Computed values

- wurtzite aluminium nitride, defect pair of a hafnium-on-aluminum substitution and a nitrogen vacancy, charge 0, spin 1, about Cs symmetry, nucleus: Al with 4 N at 1.89 to 1.93 Å, 4.82 Å from the atom with the most spin: HSE06 hybrid DFT ²⁷Al quadrupolar coupling constant 3.97 MHz, η_EFG 0.01, Voronoi atomic spin population ρ 0.007 electrons, atomic s spin population ρs (PAW sphere) 0.001 electrons, p-orbital spin population in the atom's PAW sphere 0.002 electrons, d-orbital spin population in the atom's PAW sphere 0.001 electrons
- sapphire (aluminum(III) oxide), defect pair of a germanium-on-aluminum substitution and an oxygen interstitial, charge 0, spin 1/2, about C1 symmetry, nucleus: Al with 7 O at 1.87 to 2.12 Å, 2.01 Å from the atom with the most spin: PBEsol on HSE06 geometries (remark: this charge is never the stable one) ²⁷Al quadrupolar coupling constant -2.07 MHz, Voronoi atomic spin population ρ -0.004 electrons